Computed values

UWB4 (Pbam) by DFT (r2SCAN) (remark: the magnetic order is undecided) => net magnetic moment 0.32 μB/atom
GaI$_3$ (Cmcm) by r2SCAN+D4 => net magnetic moment 0.00 μB/atom